DFT results

With DFT (r2SCAN), we obtain for Lu6IrO12 (R-3) a ΔH_f of -3.23 eV/atom.
With r²SCAN+rVV10, we obtain for a random alloy of Sn0.857Nb0.143Se2 (P-3m1) a ΔH_f of -0.50 eV/atom.
Calculations on Ag3PuBr8 (R-3m) with r²SCAN+rVV10 yield a ΔH_f of -0.87 eV/atom.
Calculations on a disordered solid solution of Mg0.745Hg0.255S (F-43m) with r²SCAN+rVV10 yield a ΔH_f of -1.27 eV/atom.
Calculations on a disordered solid solution of Al0.622In0.378Sb (F-43m) with r²SCAN+rVV10 yield a ΔH_f of -0.22 eV/atom.
Calculations on a random alloy of Bi2Te1.133Se1.867 (R-3m) with r²SCAN+rVV10 yield a ΔH_f of -0.36 eV/atom.
Calculations on Hg2ZnF8 (P-1) with r²SCAN+rVV10 yield a ΔH_f of -1.64 eV/atom.
Calculations on Ba4Sr5Au2 (P2/m) with r²SCAN+rVV10 yield a ΔH_f of -0.24 eV/atom.
With r²SCAN+rVV10, we obtain for C14H9F3N3 (P-1) a ΔH_f of -0.17 eV/atom.
Calculations on a disordered solid solution of As2Te1.111Se1.889 (C2/m) with r²SCAN+rVV10 yield a ΔH_f of -0.07 eV/atom.
Calculations on Ca2TiNbO6 (P21/m) with DFT (r2SCAN) yield a ΔH_f of -3.27 eV/atom.
Calculations on a random alloy of Mg0.25Zn0.75Se (P63mc) with r²SCAN+rVV10 yield a ΔH_f of -0.97 eV/atom.
With r²SCAN+U, we obtain for SrNiF6 (R-3m) a ΔH_f of -2.65 eV/atom.
With r²SCAN+rVV10, we obtain for BaSrZn3 (Cmcm) a ΔH_f of -0.19 eV/atom.
Calculations on a disordered solid solution of Ga0.754Al0.246P (F-43m) with DFT (r2SCAN) yield a ΔH_f of -0.58 eV/atom.
With DFT (r2SCAN), we obtain for a disordered solid solution of Ti2Ga0.75Ge0.25C (P63/mmc) a ΔH_f of -0.87 eV/atom.
With DFT (r2SCAN), we obtain for LaFe2AsN (Cmcm) a ΔH_f of -0.80 eV/atom.
Calculations on a random alloy of Sr0.619Ba0.381TiO3 (Pm-3m) with DFT (r2SCAN) (remark: The cell didn't keep the structure that is given, since the atoms of one kind of site moved 0.09 Å together, so its values are those of a distorted form) yield a ΔH_f of -3.43 eV/atom.
Calculations on a disordered solid solution of AgGa0.5In0.5Se2 (I-42d) with r²SCAN+rVV10 yield a ΔH_f of -0.50 eV/atom.
With r²SCAN+U, we obtain for PrMnO3 (Pnma) a ΔH_f of -2.94 eV/atom.
Calculations on tetragonal BaO2 (I4/mmm) with DFT (r2SCAN) yield a ΔH_f of -2.09 eV/atom. In the lab, BaO2 (I4/mmm) shows a formation enthalpy of -644 kJ/mol (tetragonal).
With r²SCAN+U, we obtain for a random alloy of Mo0.25Mn0.75O2 (P42/mnm) a ΔH_f of -1.91 eV/atom.
With DFT (r2SCAN), we obtain for Sc4Se3S2 (C2/m) a ΔH_f of -2.02 eV/atom.
With r²SCAN+U, we obtain for Sr4Fe4O11 (Cmmm) a ΔH_f of -2.33 eV/atom.